{"formula": "CdSnS2", "sg": "P4mm", "xc": "DFT (LDA)", "remark": "doubtful", "density of states within about 0.2 eV of the Fermi level [states/eV per atom]": 0.231}
{"formula": "tetragonal TiTaCo6", "sg": "P4/mmm", "xc": "SCAN", "density of states within about 0.2 eV of the Fermi level [states/eV per atom]": 0.662}